r²SCAN+rVV10 gives a ferroelectric Pca2_1 Hf₀.₅Zr₀.₅O₂(001) film sandwiched between Ti-terminated TiN(111) electrodes under short-circuit conditions (8 cation planes thick, ordered alloy, rock-salt TiN strained to fit the film, abrupt single-domain model, polarization counted from cubic fluorite, with W in place of the metal of the electrode's first plane at its top interface, polarized away from the top interface, planes counted from the interface that the polarization points away from) (remark: not checked against measurements; the film became distorted at an interface) a local density of states at the Fermi energy in cation plane 1 of 0.12 per eV per cation, a local density of states at the Fermi energy in cation plane 2 of 0.0086 per eV per cation, a local density of states at the Fermi energy in cation plane 3 of 0.00057 per eV per cation, a local density of states at the Fermi energy in cation plane 4 of 0.00012 per eV per cation, a local density of states at the Fermi energy in cation plane 5 of 0.00069 per eV per cation and a local density of states at the Fermi energy in cation plane 6 of 0.010 per eV per cation.

r²SCAN+rVV10 gives a short-circuited capacitor of tetragonal P4mm PbZr₀.₅Ti₀.₅O₃(001) with VN(001) electrodes (17 cation planes thick, ending in PbO, ordered alloy, rock-salt VN strained to fit the film, abrupt single-domain model, planes counted from the interface that the polarization points away from) (remark: not checked against measurements) a local density of states at the Fermi energy in cation plane 1 of 0.069 per eV per cation, a local density of states at the Fermi energy in cation plane 2 of 0.11 per eV per cation, a local density of states at the Fermi energy in cation plane 3 of 0.0048 per eV per cation, a local density of states at the Fermi energy in cation plane 4 of 0.053 per eV per cation, a local density of states at the Fermi energy in cation plane 5 of 0.00059 per eV per cation and a local density of states at the Fermi energy in cation plane 6 of 0.0092 per eV per cation.